Computed values

According to r²SCAN+rVV10, the reaction Ru(tmm)(CO)3 → Ru(tmm)(CO)2* + CO* (Ru(tmm)(CO)3 = tricarbonyl(trimethylenemethane)ruthenium) at a full inhibitor layer of pyridine (bound by pyridine → C5H4N* + ½ H2; 4.5 per nm²), less one molecule per cell, on pristine TiN(100) (1.78 nm² supercell) has a QTAIM charge of the reacting Ti atom at the transition state of 1.86 e, a QTAIM charge of the reacting Ru atom at the transition state of 0.85 e and a QTAIM charge of the reacting C atom at the transition state of 1.15 e.